Computed values

| formula | space group | system | functional | strain energy [meV/atom] | average in-plane normal stress (+ tensile, − compressive) [GPa] |
|---|---|---|---|---|---|
| Co₃Fe₅ | C2/m | biaxial ε_∥ = -2.4%, (001) plane | MEAM (force field) | 14.81 | -8.772 |